When MgTiNb2 in Ibam is calculated with r²SCAN, the E_form is 0.03 eV per atom.
When vanadyl arsenate in P1 is calculated with r²SCAN, the ρ_calc is 2.77 g/cc and the cohesive energy Ec is 4.68 eV per atom.
We ran r²SCAN+rVV10 on Cu5InTe4 in P1 and found that its volume per atom is 23.2 A^3/atom.
We ran r²SCAN+U on trirutile LiFe2F6 in P42nm and found that its E_form is -2.74 eV per atom.
We ran r²SCAN+rVV10 on NbCuSiSb in P1 and found that its magnetic moment per atom is 0.00 μ_B/atom.
We ran r²SCAN+rVV10 on BrF5 in Pnma and found that its ρ_calc is 3.42 g/cc, its energy relative to competing phases is -113 meV/atom and its cohesive energy Ec is 2.02 eV per atom. In experiments on BrF5 (solid), the density is 3.09 g/cm³.
When BeB2O4 in Cc is calculated with r²SCAN, the magnetic moment per atom is 0.00 μ_B/atom.
We ran HSE on iron(II) selenide in P42/mnm and found that its computed E_gap is 1.31 eV.
We ran HSE on BaPtI4 in I4/mcm and found that its computed direct gap Eg^dir is 2.02 eV and its computed band gap with SOC is 1.73 eV.
We ran r²SCAN+rVV10 on MgBeS2 in Pmn21 and found that its ρ_calc is 2.49 g/cc, its energy relative to competing phases is 38 meV/atom and its cohesive energy Ec is 4.39 eV per atom.
We ran r²SCAN+rVV10 on LiBiS2 in Pnnm and found that its computed direct gap Eg^dir is 1.29 eV.
We ran the learned potential PET-MAD, at its own relaxed structure and not DFT's on AlHfBO5 in C2/c and found that its volume after relaxation with a machine learning potential is 9.57 A^3/atom, its MLFF-predicted E_form after MLFF relaxation is -3.222 eV per atom and its ML-potential decomposition energy (negative if stable, all structures relaxed with the same potential) is 64 meV/atom.
We ran r²SCAN+DMFT at 600 K with a fixed double counting, paramagnetic on HfZrTi2Mn8 in P3m1 (double counting: fixed, bands: r2scan, kelvin: 600) and found that its computed paramagnetic-phase band gap from dynamical mean-field theory is 0.0 eV, its largest long-time local moment (z component, paramagnetic DMFT) is 1.02 μB and its maximum root-mean-square z component of the instantaneous local moment in DMFT is 2.34 μB.
We ran r²SCAN on CuHfVO5 in C2/m and found that its computed E_gap is 0.96 eV.
We ran r²SCAN+U on FeSc3O6 in Pna21 and found that its volume per atom is 12.0 A^3/atom.
We ran r²SCAN on Na3Os5Pb2 in P-3m1 and found that its ρ_calc is 10.76 g/cc, its energy relative to competing phases is 90 meV/atom, its cohesive energy Ec is 4.98 eV per atom and its D(EF) is 0.54 per eV per atom.